First-principles data

Task: estimate the LDA result for FeSe (iron selenide) (P4/nmm) (remark: doubtful).
Answer: D(E) averaged from about 0.2 eV below to about 0.2 eV above E<sub>F</sub> 0.745 states/eV per atom and Fermi velocity averaged over the Fermi surface 2.536 10⁵ m/s

Task: estimate the GGA-PBE result for AlN (aluminum nitride) (-1.5% biaxial strain in the (0001) plane, other dimensions held).
Answer: nearest-neighbor distance averaged over all atoms 1.880 Å, distance from nitrogen to the closest atom in its first coordination shell 1.880 Å and d<sub>max</sub> from N to its first coordination shell 1.900 Å

Task: estimate the GGA-PBE result for Sr<sub>2</sub>LaNbO<sub>6</sub> (P4/mmm).
Answer: softest optical mode frequency at q = 0 (negative if unstable) -291.4 1/cm

Task: estimate the PBE+D4 result for KI (potassium iodide) (P6<sub>3</sub>/mmc) (at 1 GPa).
Answer: C33 28.33 GPa and C44 12.56 GPa

Q: What does GGA-PBE give for Pb2HfNbO6 (P4/mmm) (-3% uniaxial strain along [100])?
A: The atomic volume is 13.9 Å³/atom.

Q: What does GGA-PBEsol give for LuCdGe (P6<sub>3</sub>mc)?
A: The D(E) averaged from about 0.2 eV below to about 0.2 eV above E<sub>F</sub> is 0.366 states/eV per atom.

Q: What does GGA-PBE give for MoCoNiCu (I-4m2) (+1.5% shear strain between [110] and [001])?
A: The nearest-neighbor distance averaged over all atoms is 2.538 Å, the distance from copper to the closest atom in its first coordination shell is 2.538 Å and the d<sub>max</sub> from Cu to its first coordination shell is 2.618 Å.

Task: estimate the PET-OMAD-S (machine-learned potential) result for PbCdH4 (P4/mmm) (at 2 GPa).
Answer: atomic volume 11.7 Å³/atom

Q: What does GGA-PBEsol give for Zn<sub>3</sub>S<sub>2</sub>Se (P3m1) (+2% biaxial strain in the (0001) plane)?
A: The theoretical band gap is 1.41 eV.

Task: estimate the r²SCAN result for HfMoV<sub>2</sub>O<sub>8</sub> (P2).
Answer: D(E) averaged from about 0.4 eV below to about 0.4 eV above E<sub>F</sub> 0.510 states/eV per atom, degree of spin polarisation around E<sub>F</sub> 98.33 % and largest single-site spin moment (m<sub>max</sub>) 1.566 Bohr magnetons

Task: estimate the r²SCAN result for CrMoCSi (R3m).
Answer: D(E) averaged from about 0.2 eV below to about 0.2 eV above E<sub>F</sub> 0.792 states/eV per atom and Fermi velocity averaged over the Fermi surface 3.160 10⁵ m/s

Task: estimate the GGA-PBEsol result for InGaAlN<sub>3</sub> (Cmc2<sub>1</sub>) (+0.5% biaxial strain in the (010) plane).
Answer: a-axis length 3.274 Å, b-axis lattice constant 17.01 Å, c lattice constant 5.334 Å, mass per unit volume 5.670 g/cm³, nearest-neighbor distance averaged over all atoms 1.939 Å and distance from indium to the closest atom in its first coordination shell 2.115 Å

Task: estimate the GGA-PBE result for Zr<sub>2</sub>MoRu<sub>3</sub>Si<sub>3</sub> (Amm2) (remark: doubtful: it includes the strain energy of another functional's geometry).
Answer: E<sub>form</sub> -0.74 eV/atom

Q: What does GGA-PBE give for Y<sub>4</sub>PN<sub>3</sub> (Pm-3m)?
A: The compression modulus is 125 GPa.

Task: estimate the WC result for HfVN<sub>2</sub> (P4/mmm) (remark: doubtful).
Answer: magnetic moment per atom 0.23 μB per atom

Q: What does HSE06@PBE give for ordered Ge<sub>1.5</sub>Si<sub>1.5</sub>N<sub>4</sub> (Cc) (+1% biaxial strain in the (001) plane)?
A: The theoretical band gap is 4.56 eV.

Task: estimate the r²SCAN+rVV10 result for AsVSe<sub>4</sub> (P-6m2).
Answer: magnetic moment per atom 0.17 μB per atom

Task: estimate the GGA-PBE result for CaHoPd2 (Fm-3m) (+3% biaxial strain in the (001) plane) (remark: not the ground state).
Answer: magnetic moment per atom 0.90 μB per atom

Task: estimate the MACE-MPA-0 (machine-learned potential) result for Mg2ZnO3 (P3m1) (P3m1 order with 33% unlike pairs).
Answer: E<sub>form</sub> -2.37 eV/atom

Q: What does GGA-PBE give for CuPt-ordered In2PAs (R3m) (-2% biaxial strain in the (0001) plane)?
A: The atomic volume is 27.4 Å³/atom.

Q: What does GGA-PBE give for CaSnS<sub>3</sub> (R3m)?
A: The mass per unit volume is 3.647 g/cm³, the nearest-neighbor distance averaged over all atoms is 2.677 Å, the a-axis length is 3.957 Å, the c lattice constant is 25.69 Å and the average nearest-neighbor distance at the 6-coordinate Ca site is 2.868 Å.

Task: estimate the GGA-PBEsol result for ordered Ge<sub>0.25</sub>Si<sub>0.75</sub>O<sub>2</sub> (Immm) (-1.5% uniaxial strain along [010]).
Answer: theoretical band gap 3.90 eV

Task: estimate the GGA-PBEsol result for ordered Mg<sub>0.25</sub>Hg<sub>0.5</sub>Zn<sub>0.25</sub>Te (Pm) (at 3 GPa).
Answer: atomic volume 30.6 Å³/atom

Q: What does GGA-PBEsol give for Zn7S5Se2 (I-4m2)?
A: The E<sub>form</sub> is -0.77 eV/atom.